At the PET-MAD-S 1.6 (machine-learned potential) level, CSi5 [P3m1] shows a bulk modulus of 105 GPa.

According to PBEsol, a freestanding sheet of LaLuGeI2 has a mean distance to the nearest neighbour of 3.009 Å, a height between the outermost atoms of 7.153 Å, a lattice constant a of 4.260 Å and a mean distance from the Lu site to its 6 nearest neighbours of 2.976 Å.

At the Stillinger-Weber (force field) level, ordered ZnS0.5Se0.5 [P-4m2] ((110) plane strained biaxially by +0.8%) shows a lowest optical phonon at the zone centre (negative if imaginary) of 138.4 cm⁻¹.

According to PBEsol+D3(BJ), ordered AuBr0.5I0.5 [Amm2] (remark: doubtful: it includes the strain energy of another functional's geometry) has a formation energy of -0.1 eV per atom.

According to rSCAN, ordered Si0.5Sn0.5 [R3m] (remark: doubtful) has a mean electron effective mass of 0.14 electron masses.

At the AM05 level, KMgScN2 [P-4m2] (uniaxial strain ∥ [001]: +2.4%, transverse dimensions constant) shows an energy relative to the unstrained cell of 2.439 meV/atom and a uniaxial stress, positive in tension of 1.662 GPa.

At the r2SCAN level, TaTi2C2Si [P-6m2] shows a volume of 12 Å³ per atom.

According to SevenNet-l3i5 (machine-learned potential), ZrTaCSi [R3m] has a lowest optical phonon at the zone centre (negative if imaginary) of 126.3 cm⁻¹.